Calculations on regular network Hf-O bond near the interface of a-SiO2 with an a-HfO2 overlayer (2.1 Å into the amorphous HfO2 from interface 1, total charge 0, reaction: Hf-O + H2 → Hf-H + H-O) with r2SCAN+rVV10 (remark: one path at one site in one model; not checked against measurements) yield a forward barrier of 1.92 eV, a reverse barrier of 0.27 eV and a reaction energy (final less initial state) of 1.65 eV.

Calculations on the reaction SiN(CH3)2* → N(CH3)2* + Si* on Si-terminated NbSi2(10-12) with harmonic transition-state theory on rev-vdW-DF2 (remark: this method missed its lab check on barriers; a lower path, on which other bonds change too, may exist) yield a log10 of the forward rate constant in s⁻¹ (200 °C) of 3.5, a log10 of the forward rate constant in s⁻¹ (300 °C) of 5.0, a log10 of the forward rate constant in s⁻¹ (400 °C) of 6.0 and a log10 of the backward rate constant in s⁻¹ (300 °C, per site at unit coverages) of 5.5.

Calculations on the reaction Ni(EtCp)* + H* → Ni* + EtCpH* on Si-terminated NiSi2(111) (EtCpH: 1-ethylcyclopentadiene) with r2SCAN+rVV10//rev-vdW-DF2 (remark: this method puts whole depositions too far uphill) yield a reaction energy (each species adsorbed separately) of 0.19 eV.

With transition-state theory on CCSD(T)//PBE0-D3(BJ), we obtain for the gas-phase reaction Rh(MeCp)(CO)2 + NH3 → Rh(NH2)(CO)2 + MeCpH (remark: not checked against measurements; the saddle lies below the separated products; the barrier from the reactants' complex may be much higher) a log10 of the rate per molecule in s⁻¹ under 100 Pa of the co-reactant (200 °C) of -12.3, a log10 of the rate per molecule in s⁻¹ under 100 Pa of the co-reactant (300 °C) of -9.8 and a log10 of the rate per molecule in s⁻¹ under 100 Pa of the co-reactant (400 °C) of -8.0.

With r2SCAN+rVV10, we obtain for wurtzite-type AlN with magnesium substituted on 8.33% and hafnium on 8.33% of the cation sites ((0001) film at -1% biaxial strain, one quasi-random Al40Mg4Hf4N48 cell) (remark: this method missed its lab check) an optical permittivity perpendicular to c of 4.47 and an optical permittivity along c of 4.73.

Calculations on an O atom (neighbours In at 2.03 Å (which has 5 O), In at 2.19 Å (6 O), In at 2.21 Å (6 O), In at 2.22 Å (5 O); 2.58 Å from the defect) at an O vacancy (charge +2; the missing O was bonded to 4 In; nearest metals In at 1.9 Å, In at 2.3 Å, In at 2.6 Å, In at 2.8 Å and In at 3.0 Å) in In2O3 in the amorphous state with DFT-r2SCAN (remark: not checked against measurements; a learned potential made the glass; without the cell's charged background, about 0.2 eV higher per unit of positive charge; with the core hole its sign may differ) yield an initial-state O 1s binding-energy shift (relative to its element's mean in the defect-free film) of 0.72 eV and an initial-state O 1s binding-energy shift (relative to the same atom without the defect) of 0.75 eV.

Calculations on the point defect H_{As} in B3 AlAs (charge +2, H relaxed off the site, no free-carrier scattering, 1e20 defects/cm³) with PBEsol (partly with r2SCAN force constants) + T-matrix and Boltzmann transport (remark: the same calculation in r2SCAN missed its lab check on dopants that give free carriers; the defect's scattering is probably a little low) yield a reduction of the lattice thermal conductivity at 300 K of 71 % and an added thermal resistivity at 300 K of 35 m K/kW.

With DFT-r2SCAN, we obtain for a Zn atom (bonded to 4 O; 2.61 Å from the defect) at an O vacancy holding one H (charge +1; as H on metal; the missing O was bonded to 2 In and 2 Zn; nearest metals Zn at 2.2 Å, In at 2.2 Å, Zn at 2.6 Å, Zn at 2.6 Å and In at 2.7 Å) in amorphous InGaZnO_x (In/Ga/Zn molar ratio 5/1/6) (remark: not checked against measurements; a learned potential made the glass; without the cell's charged background, about 0.2 eV higher per unit of positive charge; with the core hole its sign may differ) an initial-state Zn 1s binding-energy shift (relative to its element's mean in the defect-free film) of -0.12 eV and an initial-state Zn 1s binding-energy shift (relative to the same atom without the defect) of -0.01 eV.